Simulation summary

According to DFT-r2SCAN, the (101) surface of RuZn4 (I4/m) has a surface energy of 1.4 J/m². At the HSE06 (on a learned potential's structures, which DFT didn't relax again where its forces were small, with any size correction from that potential's own relaxations, and in HSE06's lattice) level, BaO3Sn2 (No. 15) (remark: here with no correction for the supercell's size) shows an O vacancy migration barrier along the lowest-energy path (HSE06) of 0.98 eV. According to DFT-r2SCAN, the (111) surface plane of Fe8Tc (No. 69) has a surface energy of 2.6 J/m². At the r²SCAN+rVV10 level, a carbon interstitial defect in As8Pr3Th5 (No. 166) (remark: sensitive to the k-mesh) shows a C–host binding energy for a single guest atom of -1.77 eV.